Calculated properties

Crystal	Symmetry	System	lab value	Method	Remark	Result
Al<sub>2</sub>Ag<sub>2</sub>La	#67	substitutional lithium impurity at the silver site (Li<sub>Ag</sub>) (4-fold site), substitution level 1/12	-	hybrid DFT (HSE06)	-	density of states within about 0.4 eV of the Fermi level 0.493 states/eV per atom
rutile titanium dioxide	-	substitutional iridium impurity at the titanium site (Ir<sub>Ti</sub>), substitution level 1/8	-	DFT (r2SCAN)	-	net spin moment of the cell 1 μB; largest spin moment on one atom 0.508 μB
Y2C2Se	P-1	B substituting for C (site 2 of 2), 1 in 12	-	DFT-PBEsol	-	lattice constant a 3.972 Å; lattice constant b 6.803 Å; lattice constant c 7.025 Å; mean distance from the doped site to its nearest neighbour 1.399 Å; change in volume per atom 0.687 %
AlYMg	#194	(10-10) slab, 8.7 Å thick	-	SOGGA	-	density of states within about 0.2 eV of the Fermi level 1.007 states/eV per atom
Ga<sub>3</sub>Se<sub>4</sub>	#215	-	-	DFT-PBEsol	-	lattice constant a 5.597 Å
Sc<sub>3</sub>GeS<sub>2</sub>	#164	(11-20) slab, 7.4 Å thick	-	HSE12+SOC	-	theoretical band gap 0.00 eV
FeTaB<sub>4</sub>	#191	(11-20) slab, 9.3 Å thick	-	hybrid DFT (HSE06)	-	theoretical band gap 0.00 eV
GaIn<sub>3</sub>Se<sub>4</sub>	#187	substitutional antimony impurity at the selenium site (Sb<sub>Se</sub>) (site 1 of 4), substitution level 1/24	-	DFT (LDA)	doubtful: it includes the strain energy of another functional's geometry	substitution energy 1.40 eV
ZnMgGe<sub>3</sub>O<sub>8</sub>	#8	substitutional antimony impurity at the germanium site (Sb<sub>Ge</sub>) (site 1 of 2), with 16.7% antimony	-	LAK	-	theoretical widest gap near the Fermi level 2.804 eV; theoretical gap between filled and empty levels 0.000 eV
VCaAs<sub>2</sub>O<sub>8</sub>	#12	(100) slab, 12.0 Å thick	-	DFT-PBEsol	-	theoretical band gap 0.00 eV
NiCu<sub>3</sub>Ca<sub>4</sub>Si<sub>8</sub>	#12	-	-	PET-OMat-S (machine-learned potential)	-	transverse speed of sound in a polycrystal 2.818 km/s; elastic Debye temperature 356.6 K
Rh8Al	I4/mmm	-	-	hybrid DFT (HSE06)	-	theoretical band gap 0.00 eV
InGaZnO4	R3m	Ir substituting for Ga, 1 in 4	-	r2SCAN+D3(BJ)-ATM	-	net spin moment of the cell 2 μB
Fe2Si	P4/mmm	(101) surface, 10.5 Å film	-	DFT (r2SCAN)	-	density of states within about 0.2 eV of the Fermi level 0.625 states/eV per atom; spin polarisation near the Fermi level -25.80 %; largest spin moment on one atom 2.900 μB
VNiGe	P21/m	(010) surface, 8.1 Å film	-	DFT-PBEsol	-	work function 4.71 eV
Pd<sub>2</sub>ErSi<sub>2</sub>	#139	-	ordered moment 8.8 μB (for Er)	DFT (r2SCAN)	-	density of states within about 0.4 eV of the Fermi level 0.924 states/eV per atom; spin polarisation near the Fermi level -50.12 %; largest spin moment on one atom 2.873 μB
ZrIn<sub>2</sub>Cl<sub>6</sub>	#12	-	-	hybrid DFT (HSE06)	-	theoretical band gap 3.30 eV
Sn<sub>3</sub>CuNi<sub>3</sub>	#8	(010) slab, 10.1 Å thick	-	TM	-	density of states within about 0.2 eV of the Fermi level 0.697 states/eV per atom
Nb5Si3	P63/mcm	Pt substituting for Si, 1 in 12	-	PET-OMat-S (machine-learned potential)	-	substitution energy 0.52 eV
AuMg<sub>3</sub>	#185	substitutional copper impurity at the gold site (Cu<sub>Au</sub>), substitution level 1/6	-	r2SCAN+SOC	-	density of states within about 0.4 eV of the Fermi level 0.297 states/eV per atom
Al<sub>4</sub>GaN<sub>5</sub>	#87	substitutional mercury impurity at the gallium site (Hg<sub>Ga</sub>), substitution level 1/4	-	r2SCAN+rVV10	doubtful: the moment doesn't fit the electron count, so bands are partly filled on this k-mesh	net spin moment of the cell 0.852 μB; largest spin moment on one atom 0.160 μB
BiTe<sub>2</sub>Br<sub>4</sub>	#2	substitutional antimony impurity at the tellurium site (Sb<sub>Te</sub>) (site 2 of 2), substitution level 1/8	-	r2SCAN+D3(BJ)	-	substitution energy 0.23 eV
SnInSe<sub>3</sub>	#2	-	-	PET-OMat-S (machine-learned potential)	-	formation energy -0.41 eV per atom
Cd<sub>2</sub>SrGe<sub>2</sub>	#139	substitutional antimony impurity at the germanium site (Sb<sub>Ge</sub>), substitution level 1/10	-	DFT-PBEsol	-	substitution energy 0.07 eV
In5SnSb2AsTe	P1	-	-	PBEsol+D3	doubtful: it includes the strain energy of another functional's geometry	formation energy -0.11 eV per atom
Ti<sub>4</sub>GeSi	#124	(101) slab, 3.9 Å thick	-	N12	-	work function 3.55 eV
Ga<sub>4</sub>Ti<sub>2</sub>La	#139	-	-	DFT (r2SCAN)	-	density of states within about 0.2 eV of the Fermi level 0.768 states/eV per atom
IrBaAs<sub>2</sub>	#63	-	-	DFT-PBEsol	-	bulk modulus 86 GPa
Fe<sub>4</sub>Ge	-	(110) film, approximately 9 Å thick	-	PBEsol+DMFT	-	largest lasting moment of a d shell in the paramagnet 2.363 μB; largest instantaneous moment of a d shell 2.639 μB
CuRhCa<sub>3</sub>	#59	-	-	PET-OMat-S (machine-learned potential)	without LO-TO splitting	highest zone-center phonon 218 cm⁻¹
VTi<sub>3</sub>Hf<sub>2</sub>N<sub>6</sub>	#6	neutral vanadium antisite on the titanium site (site 1 of 3), 24-atom simulation cell	-	DFT (r2SCAN)	-	spin polarisation near the Fermi level 11.21 %
WVS2Se2	P3m1, no. 156	-	-	rVV10	-	density of states within about 0.4 eV of the Fermi level 0.282 states/eV per atom; spin polarisation near the Fermi level -34.82 %; largest spin moment on one atom 0.808 μB